When a top In atom (originally bonded to 3 O and 3 F) carrying 3 Me2amd (the surface has 3 F fewer; Me2amd = N,N'-dimethylacetamidinate) on fluorinated bixbyite In2O3(111), with 3.4 F per nm² (1.78 nm² cell) is calculated with r2SCAN+rVV10 (remark: a state may be metastable), the Bader charge of the In atom is 1.90 e, the total Bader charge of the ligands is -1.57 e, the outward displacement of the In atom is 2.77 Å, the length of the In atom's shortest bond to the surface is 2.13 Å and the number of the In atom's remaining bonds to the surface is 1.